Computed values

| Compound | Symmetry | Functional | ⟨d⟩ from the Sn site to its 3 NNs [Å] |
|---|---|---|---|
| GdSnO | C2/m | GGA-PBEsol | 2.785 |